DFT results

fluorinated MgO(111), with 13.1 bridging F per nm², recoil ejection of MgF from the surface, kick along the outward normal to the group MgF as a whole with ligands that it shared with its neighbours, which has 3 Mg-O, 2 Mg-F and 2 F-Mg bonds to the surface and whose Mg lies 0.96 Å below the highest atom, 0.91 nm² cell at 0 K / r²SCAN / average QTAIM charge of the F atoms directly bonded to it before the impulse: -0.86 e / average QTAIM charge of the Mg atoms directly bonded to it before the impulse: 1.68 e / average QTAIM charge of the O atoms directly bonded to it before the impulse: -1.66 e